Simulation summary

formula; symmetry; case; method; density of states within about 0.4 eV of the Fermi energy [states/eV per atom]; E(ε) − E(0) [meV atom⁻¹]; average of the two in-plane principal stresses (tension taken as positive) [GPa]
La3Y3InGa2Ge3; C2; biaxially strained by +3% in the (001) plane, cell otherwise fixed; HISS; 0.563; 23.43; 4.412